When a Zn atom (bonded to 4 O; to 5 O without the defect; 3.61 Å from the defect) at an O vacancy holding one H (charge +1; as H on metal; the missing O was bonded to 3 In and 2 Zn; nearest metals Zn at 1.9 Å, In at 2.1 Å, In at 2.5 Å, In at 2.7 Å and Zn at 2.7 Å) in amorphous indium-zinc oxide (1:2 In:Zn) is calculated with LAK on r2SCAN geometries (remark: such values missed their lab check; a learned potential made the glass), the QCC C_Q for Zn-67 is -22.0 MHz.
We ran LAK on r2SCAN geometries on a Zn atom (bonded to 4 O at 1.95 to 2.00 Å) in In-Ga-Zn oxide (amorphous, 1:3:2 metal atomic ratio) (melt-quench model no. 8, without defects) (remark: such values missed their lab check; a learned potential made the glass) and found that its QCC C_Q for Zn-67 is -16.9 MHz.